When trigonal NbV2O6 [P-3m1] is calculated with r2SCAN+D3(BJ)-ATM, the calculated band gap is 0.00 eV. We ran PET-OMat-S (machine-learned potential) on hexagonal In3ClBr2 [P-6m2] and found that its elastic constant C44 is 6.81 GPa. When a 2D form of Sb2Se2Te (ε_biax = -1.6% in plane) is calculated with DFT (LDA), the mean distance to the nearest neighbour is 2.865 Å, the height between the outermost atoms is 7.015 Å, the shortest distance from Sb to its first shell of neighbours is 2.762 Å and the longest distance from Sb to its first shell of neighbours is 2.951 Å. When rhombohedral MgY4ScOs2 [R-3m] is calculated with optB88-vdW (remark: doubtful: it includes the strain energy of another functional's geometry), the formation energy is -0.14 eV/atom. We ran MACE-MPA-0 (machine-learned potential) on trigonal NbZr2Al3N6 [P3m1] and found that its elastic constant C44 is 122.1 GPa. We ran DFT (PBE) on orthorhombic PbMgCdSn2S5 [Fmm2] (ordering with I4mm symmetry, 0% of pairs unlike) and found that its energy relative to the I4mm order with 40% unlike pairs is 6.297 meV/atom. We ran MS2 on rhombohedral B2NP [R3m] and found that its formation energy is -0.33 eV/atom. We ran DFT (r2SCAN) on trigonal WSTe [P-3m1] (remark: doubtful: it includes the strain energy of another functional's geometry) and found that its formation energy is -0.39 eV/atom.